First-principles data

When Ga4Al3N7 (R3m) is calculated with PET-OMAD-S (machine-learned potential), the elastic stiffness constant C44 is 91.93 GPa, the ν_VRH is 0.263, the Vickers hardness (empirical model) is 15.89 GPa, the longitudinal sound speed in the polycrystalline material is 8.136 km s⁻¹, the transverse sound velocity vt of the polycrystalline aggregate is 4.618 km s⁻¹ and the Debye characteristic temperature from elastic data is 687.2 K.
When Ba2 O4 Y1 (I4/mmm) is calculated with SevenNet-0 (machine-learned potential), the elastic stiffness constant C44 is 33.79 GPa, the ν_VRH is 0.288, the longitudinal sound speed in the polycrystalline material is 5.046 km s⁻¹, the transverse sound velocity vt of the polycrystalline aggregate is 2.753 km s⁻¹ and the Debye characteristic temperature from elastic data is 342.4 K.
When Ni5 Pd1 (P-6m2) is calculated with EAM (force field), the elastic stiffness constant C44 is 46.37 GPa, the ν_VRH is 0.320, the longitudinal sound speed in the polycrystalline material is 4.958 km s⁻¹, the transverse sound velocity vt of the polycrystalline aggregate is 2.550 km s⁻¹ and the Debye characteristic temperature from elastic data is 373.8 K.
We ran MACE-MPA-0 (machine-learned potential) on Ca1 Ir2 O6 (P-31m) and found that its elastic stiffness constant C44 is 27.27 GPa, its ν_VRH is 0.344, its longitudinal sound speed in the polycrystalline material is 4.307 km s⁻¹, its transverse sound velocity vt of the polycrystalline aggregate is 2.100 km s⁻¹ and its Debye characteristic temperature from elastic data is 294.5 K.
We ran PET-MAD-S 1.6 (machine-learned potential) on Mo1 Ta2 W1 (P4mm) and found that its elastic stiffness constant C44 is 84.67 GPa, its ν_VRH is 0.305, its longitudinal sound speed in the polycrystalline material is 4.236 km s⁻¹, its transverse sound velocity vt of the polycrystalline aggregate is 2.243 km s⁻¹ and its Debye characteristic temperature from elastic data is 290.9 K.
We ran MACE-MPA-0 (machine-learned potential) on Ga1 In2 N5 Sc2 (R-3m) and found that its elastic stiffness constant C44 is 78.63 GPa, its ν_VRH is 0.281, its longitudinal sound speed in the polycrystalline material is 6.803 km s⁻¹, its transverse sound velocity vt of the polycrystalline aggregate is 3.755 km s⁻¹ and its Debye characteristic temperature from elastic data is 548.5 K.
When In1 Pd1 Sn1 (F-43m) is calculated with HSE06, the elastic stiffness constant C44 is 30.85 GPa, the ν_VRH is 0.343, the longitudinal sound speed in the polycrystalline material is 3.793 km s⁻¹, the transverse sound velocity vt of the polycrystalline aggregate is 1.854 km s⁻¹ and the Debye characteristic temperature from elastic data is 220.9 K.
We ran PET-OMAD-S (machine-learned potential) on TiMo3N4 (P-6m2) and found that its elastic stiffness constant C44 is 213.7 GPa, its ν_VRH is 0.235, its longitudinal sound speed in the polycrystalline material is 8.383 km s⁻¹, its transverse sound velocity vt of the polycrystalline aggregate is 4.934 km s⁻¹ and its Debye characteristic temperature from elastic data is 763.3 K.
When Cu1 Mg1 Sc1 Zn1 (F-43m) is calculated with GGA-PBEsol, the elastic stiffness constant C44 is 68.34 GPa, the direction-averaged Drude plasma frequency is 5.232 eV, the product of resistivity and electron mean free path, averaged over directions is 11.02 10⁻¹⁶ Ω m², the ν_VRH is 0.265, the longitudinal sound speed in the polycrystalline material is 5.309 km s⁻¹ and the transverse sound velocity vt of the polycrystalline aggregate is 3.002 km s⁻¹.
We ran MACE-MPA-0 (machine-learned potential) on In4PAsSb2 (I-42m) and found that its elastic stiffness constant C44 is 27.15 GPa, its ν_VRH is 0.324, its Vickers hardness (empirical model) is 2.838 GPa, its longitudinal sound speed in the polycrystalline material is 3.712 km s⁻¹, its transverse sound velocity vt of the polycrystalline aggregate is 1.893 km s⁻¹ and its Debye characteristic temperature from elastic data is 198.9 K.
We ran PET-MAD-S 1.6 (machine-learned potential) on Rh5 Ta1 (P-62m) and found that its elastic stiffness constant C44 is 100.2 GPa, its ν_VRH is 0.303, its longitudinal sound speed in the polycrystalline material is 5.441 km s⁻¹, its transverse sound velocity vt of the polycrystalline aggregate is 2.894 km s⁻¹ and its Debye characteristic temperature from elastic data is 397.1 K.
We ran PET-OMat-S (machine-learned potential) on W4C2SiGe (P-6m2) and found that its elastic stiffness constant C44 is 106.9 GPa, its ν_VRH is 0.352, its longitudinal sound speed in the polycrystalline material is 4.960 km s⁻¹, its transverse sound velocity vt of the polycrystalline aggregate is 2.373 km s⁻¹ and its Debye characteristic temperature from elastic data is 335.9 K.
We ran GGA-PBEsol on As1 Ru1 Ta1 (F-43m) and found that its elastic stiffness constant C44 is 83.26 GPa, its ν_VRH is 0.349, its longitudinal sound speed in the polycrystalline material is 5.148 km s⁻¹, its transverse sound velocity vt of the polycrystalline aggregate is 2.481 km s⁻¹ and its Debye characteristic temperature from elastic data is 321.7 K.
When C1 Ge1 Hf1 Zr1 (P-6m2) is calculated with MACE-MPA-0 (machine-learned potential), the elastic stiffness constant C44 is 103.2 GPa, the ν_VRH is 0.273, the longitudinal sound speed in the polycrystalline material is 5.556 km s⁻¹, the transverse sound velocity vt of the polycrystalline aggregate is 3.107 km s⁻¹ and the Debye characteristic temperature from elastic data is 406.7 K.
We ran PET-OMat-S (machine-learned potential) on Au1 Cu2 Sn1 (I-4m2) and found that its elastic stiffness constant C44 is 16.50 GPa, its ν_VRH is 0.452, its longitudinal sound speed in the polycrystalline material is 3.212 km s⁻¹, its transverse sound velocity vt of the polycrystalline aggregate is 0.953 km s⁻¹ and its Debye characteristic temperature from elastic data is 127.7 K.
When Al1 Ir2 Nb1 Sr1 (I-4m2) is calculated with PET-MAD-S 1.6 (machine-learned potential), the elastic stiffness constant C44 is 48.72 GPa, the ν_VRH is 0.322, the longitudinal sound speed in the polycrystalline material is 4.423 km s⁻¹, the transverse sound velocity vt of the polycrystalline aggregate is 2.265 km s⁻¹ and the Debye characteristic temperature from elastic data is 277.3 K.